TlAlPAs in Pmm2, orthorhombic by PET-OMAD-S (machine-learned potential) -> formation energy -0.12 eV/atom